Calculated properties

1. amorphous InGaZnO4 (a-InGaZnO4), O atom (neighbours Ga at 1.81 Å (which has 4 O), Ga at 1.85 Å (4 O), Zn at 2.08 Å (4 O)), melt-quench model no. 5, without defects, 1 eV smearing, energy calibration from the experimental ZnO peak position: r2SCAN with a full core hole (remark: not checked against measurements; a learned potential made the glass) O K-edge XANES peak cross-section (only peak) 1.36 Mb